First-principles data

| crystal | symmetry | case | method | remark | ionization energy [eV] |
|---|---|---|---|---|---|
| Ba2SrO3 | P-3m1 | (10-11) face, outermost layer half a plane of Ba, subsurface O and Sr, from the bulk band edges | r2SCAN meta-GGA | - | 3.13 |
| Cu2SiSe3 | Cc | (010) face, outermost layer CuSiSe2, subsurface CuSe, from the bulk band edges | HSE06 hybrid DFT | - | 5.54 |
| CuInSiTe4 | I-4 | (001) surface, ending in half a plane of Te over Si, from the bulk band edges | HSE06 hybrid DFT | - | 5.56 |
| Zn4TeSe3 | P-43m | (100) surface, ending in half a plane of Zn over 2 Se, from the bulk band edges | HSE06 hybrid DFT | - | 5.81 |
| MgMnSi2O6 | C2/c | (001) face, outermost layer O, subsurface O and SiO, from the bulk band edges | HSE06 hybrid DFT | - | 6.37 |
| Ba2(NO3)(OH)3 | P-62m | (20-21) surface, ending in half a plane of OH over O, from the bulk band edges | HSE06 hybrid DFT | - | 6.56 |
| Ba2ErCl7 | P2_1/c | (010) face, outermost layer Ba, subsurface Cl and Cl, from the bulk band edges | r2SCAN+rVV10 | 4f levels left out | 6.52 |
| Ge(TeO3)2 | P2_1/c | (001) face, outermost layer half a plane of O, subsurface half a plane of Ge, half a plane of O and O, from the bulk band edges | HSE06 hybrid DFT | - | 8.55 |
| In7GaO12 | C2/c | (001) face, outermost layer In, subsurface In2O6, from the bulk band edges | r2SCAN meta-GGA | - | 6.16 |
| GaAl4P5 | Imm2 | (010) face, outermost layer GaP, subsurface AlP, from the bulk band edges | r2SCAN meta-GGA | - | 5.93 |
| C22H34Co2N2O20 | P-1 | (100) surface, ending in O (out of CO) over half a plane of H, CO, O, half a plane of H, H, C (out of CO) and C, from the bulk band edges | r2SCAN+rVV10 | - | 5.44 |
| Hf2Ru3Sb2 | R3m | (01-12) surface, ending in half a plane of Ru over 2 Hf, from the bulk band edges | r2SCAN meta-GGA | - | 3.56 |